## wurtzite AlN in P63mc, Ti on Al's site next to Y on Al's site, charge 0, spin 1/2, about Cs symmetry, nucleus: N with 3 Al at 1.90 to 1.92 Å, 1 Ti at 2.05 Å and 1 Y at 2.90 Å, 2.05 Å from the atom with the most spin
hybrid DFT (HSE06) results
isotropic hyperfine parameter A_iso of ¹⁴N: -2.61 MHz
dipolar hyperfine coupling T of ¹⁴N (A∥ = A_iso + 2T): 1.54 MHz
¹⁴N nuclear quadrupole coupling constant: -0.69 MHz
nuclear quadrupole coupling asymmetry η: 0.22
∫(ρ↑ − ρ↓) dV over the atom's Voronoi cell: 0.034 electrons
atomic s spin population ρs (PAW sphere): -0.001 electrons